{"formula": "bare Ru(0001)", "case": "reaction HfCp(NMe2)3 → C11H22HfN3* + H* (by C-H scission; HfCp(NMe2)3 = (cyclopentadienyl)tris(dimethylamido)hafnium) at a full inhibitor layer of pivalic acid (bound by tBuCOOH → C5H9O2* + ½ H2; 3.8 per nm²), less one molecule per cell,, 1.57 nm² cell", "xc": "r²SCAN+rVV10", "remark": "an unconfirmed saddle; the inhibitors move aside, over an unknown barrier", "r‡(C–H) for the reacting atoms [angstrom]": 1.56, "r‡(H–Ru) for the reacting atoms [angstrom]": 1.64, "r‡(C–Ru) for the reacting atoms [angstrom]": 2.08}
{"formula": "clean W(110) surface", "case": "reaction Hf(NMe2)4 → C8H23HfN4* + H* (by C-H scission; Hf(NMe2)4 = tetrakis(dimethylamido)hafnium) at a full inhibitor layer of benzaldehyde (bound by benzaldehyde → C7H5O* + ½ H2; 2.0 per nm²), surface cell area 1.48 nm²", "xc": "r²SCAN+rVV10", "r‡(C–H) for the reacting atoms [angstrom]": 1.44, "r‡(H–W) for the reacting atoms [angstrom]": 2.78, "r‡(C–W) for the reacting atoms [angstrom]": 3.78}